DFT results

Calculations on Mg2Si2AsP3 (space group C2) with the study of doping limits (r²SCAN, against HSE06's band edges) yield a n-type doping limit below the conduction-band bottom of -0.28 eV and a p-type doping limit above the valence-band top of 0.31 eV. Calculations on TiSn2O6 (space group P42/mnm) with the study of doping limits (r²SCAN+rVV10, against HSE06's band edges) yield a n-type doping limit below the conduction-band bottom of -0.59 eV and a p-type doping limit above the valence-band top of 0.97 eV. Calculations on ZnCdGe2As4 (space group I-4) with the study of doping limits (r²SCAN, against HSE06's band edges) yield a n-type doping limit below the conduction-band bottom of -0.24 eV and a p-type doping limit above the valence-band top of -0.11 eV. With the study of doping limits (r²SCAN, against HSE06's band edges), we obtain for ZrBa4N4 (space group P-1) a n-type doping limit below the conduction-band bottom of 0.17 eV, a p-type doping limit above the valence-band top of 0.73 eV and a higher doping limit of 0.73 eV. Calculations on BaSe3 (space group P-421m) with the study of doping limits (r²SCAN+rVV10, against HSE06's band edges) yield a n-type doping limit below the conduction-band bottom of 0.26 eV and a p-type doping limit above the valence-band top of -0.33 eV. With the study of doping limits (r²SCAN, against HSE06's band edges), we obtain for Li2HgSnTe4 (space group I-42m) a n-type doping limit below the conduction-band bottom of 0.057 eV and a p-type doping limit above the valence-band top of 0.61 eV. With the study of doping limits (r²SCAN, against HSE06's band edges), we obtain for alpha′-Ga2S3 (space group Cc) a n-type doping limit below the conduction-band bottom of 0.22 eV, a p-type doping limit above the valence-band top of 0.25 eV and a higher doping limit of 0.25 eV. With the study of doping limits (r²SCAN, against HSE06's band edges), we obtain for wurtzite-derived Mg2SbN3 a n-type doping limit below the conduction-band bottom of -0.63 eV, a p-type doping limit above the valence-band top of 0.89 eV and a higher doping limit of 0.89 eV. Calculations on NdRbSe2 (space group R-3m) with the study of doping limits (r²SCAN+rVV10, against HSE06's band edges) yield a n-type doping limit below the conduction-band bottom of -0.69 eV and a p-type doping limit above the valence-band top of 0.06 eV. Calculations on perovskite RhPrO3 with the study of doping limits (r²SCAN, against HSE06's band edges) yield a n-type doping limit below the conduction-band bottom of 0.418 eV and a p-type doping limit above the valence-band top of -1.48 eV. With the study of doping limits (r²SCAN+rVV10, against HSE06's band edges), we obtain for CuErBaS3 (space group Cmcm) a n-type doping limit below the conduction-band bottom of 0.317 eV. With the study of doping limits (r²SCAN+rVV10, against HSE06's band edges), we obtain for ZnCu2SiTe3S (space group Cm) a n-type doping limit below the conduction-band bottom of 0.81 eV and a p-type doping limit above the valence-band top of -0.16 eV. With the study of doping limits (r²SCAN, against HSE06's band edges), we obtain for MgCu2O4 (space group I41/amd) a n-type doping limit below the conduction-band bottom of -0.21 eV and a p-type doping limit above the valence-band top of 0.53 eV. Calculations on InAsTe3 (space group Cmc21) with the study of doping limits (r²SCAN+rVV10, against HSE06's band edges) yield a n-type doping limit below the conduction-band bottom of -0.11 eV and a p-type doping limit above the valence-band top of 0.07 eV. Calculations on orthorhombic Sr2Si (space group Pnma) with the study of doping limits (r²SCAN+rVV10, against HSE06's band edges) yield a n-type doping limit below the conduction-band bottom of -0.752 eV and a p-type doping limit above the valence-band top of -0.08 eV. Calculations on Zr2Se3S3 (space group Pm) with the study of doping limits (r²SCAN+rVV10, against HSE06's band edges) yield a n-type doping limit below the conduction-band bottom of -0.38 eV and a p-type doping limit above the valence-band top of -1.05 eV. With the study of doping limits (r²SCAN, against HSE06's band edges), we obtain for B3 ZnO a n-type doping limit below the conduction-band bottom of -2.05 eV and a p-type doping limit above the valence-band top of -0.01 eV. Calculations on Pb2Bi2Se5 (space group P-3m1) with the study of doping limits (r²SCAN+rVV10, against HSE06's band edges) yield a n-type doping limit below the conduction-band bottom of 0.04 eV, a p-type doping limit above the valence-band top of 0.26 eV and a higher doping limit of 0.26 eV. With the study of doping limits (r²SCAN, against HSE06's band edges), we obtain for Mg2CdS3 (space group Fdd2) a n-type doping limit below the conduction-band bottom of -0.23 eV, a p-type doping limit above the valence-band top of 0.40 eV and a higher doping limit of 0.40 eV. Calculations on MgSeO3 (space group Pnma) with the study of doping limits (r²SCAN, against HSE06's band edges) yield a n-type doping limit below the conduction-band bottom of 2.44 eV and a p-type doping limit above the valence-band top of 0.57 eV. With the study of doping limits (r²SCAN, against HSE06's band edges), we obtain for Ca4CN4 (space group Pnma) a n-type doping limit below the conduction-band bottom of 0.04 eV and a p-type doping limit above the valence-band top of 0.51 eV. Calculations on NdGa3B4O12 (space group R32) with the study of doping limits (r²SCAN, against HSE06's band edges) yield a n-type doping limit below the conduction-band bottom of 1.87 eV. With the study of doping limits (r²SCAN, against HSE06's band edges), we obtain for CaSrP2 (space group P-62m) a n-type doping limit below the conduction-band bottom of -0.326 eV. Calculations on Zr2Ca2O5Cl2 (space group I4/mmm) with the study of doping limits (r²SCAN+rVV10, against HSE06's band edges) yield a n-type doping limit below the conduction-band bottom of 0.62 eV and a p-type doping limit above the valence-band top of 1.50 eV. With the study of doping limits (r²SCAN+rVV10, against HSE06's band edges), we obtain for Zn2SiTe4 (space group I-42m) a n-type doping limit below the conduction-band bottom of 0.66 eV and a p-type doping limit above the valence-band top of 0.22 eV. Calculations on Hf2(CN2)N2 (space group P-3m1) with the study of doping limits (r²SCAN+rVV10, against HSE06's band edges) yield a n-type doping limit below the conduction-band bottom of 0.70 eV and a p-type doping limit above the valence-band top of 0.61 eV. Calculations on GaLaTe2 (space group P21/m) with the study of doping limits (r²SCAN, against HSE06's band edges) yield a n-type doping limit below the conduction-band bottom of 0.57 eV and a p-type doping limit above the valence-band top of 0.20 eV. Calculations on vacancy-ordered double perovskite Cs2HfBr6 (space group Fm-3m) with the study of doping limits (r²SCAN, against HSE06's band edges) yield a n-type doping limit below the conduction-band bottom of -0.05 eV and a p-type doping limit above the valence-band top of 0.25 eV. Calculations on B3 AlP with the study of doping limits (r²SCAN+rVV10, against HSE06's band edges) yield a n-type doping limit below the conduction-band bottom of -1.04 eV, a p-type doping limit above the valence-band top of -0.06 eV and a lower doping limit of -1.04 eV. With the study of doping limits (r²SCAN, against HSE06's band edges), we obtain for Sr5Ga6O14 (space group P21/c) a n-type doping limit below the conduction-band bottom of 0.53 eV. Calculations on TiHf2O6 (space group P42/mnm) with the study of doping limits (r²SCAN, against HSE06's band edges) yield a n-type doping limit below the conduction-band bottom of 0.09 eV and a p-type doping limit above the valence-band top of 1.26 eV. Calculations on Cd2OSe (space group I-42d) with the study of doping limits (r²SCAN, against HSE06's band edges) yield a n-type doping limit below the conduction-band bottom of -1.77 eV and a p-type doping limit above the valence-band top of 0.23 eV.